formula	symmetry	method	result
CsTl₂MgF₅	Immm, No. 71	r2SCAN	electron mass (along a) 0.43 m_e; electron mass (along b) 0.67 m_e; electron mass (along c) 1.2 m_e
Zn₃SnS₂F₆	P-3m1, No. 164	r2SCAN	electron mass (in the ab plane) 0.48 m_e; electron mass (along c) 0.54 m_e
Sr₃Hf₂O₇	Ccce, No. 68	r2SCAN	electron mass (along b) 0.63 m_e; electron mass (along a) 0.74 m_e; electron mass (along c) 1.2 m_e
Cs₂Cu₂HgCl₆	C2/m, No. 12	r²SCAN+rVV10	electron mass (along b) 0.22 m_e; electron mass (at 13° from the normal to the ab plane) 0.33 m_e; electron mass (at 13° from a) 0.40 m_e